Simulation summary

1. Al1 N1, $\mathrm{B_{Al}}$-$\mathrm{Sc_{Al}}$, charge state +1, total spin 1/2, point group approx. Cs: DD-PBE0 on HSE06 geometries net spin on all the Al atoms 0.01 electrons, net spin on all the B atoms 0.00 electrons, net spin on all the N atoms 0.99 electrons, net spin on all the Sc atoms 0.00 electrons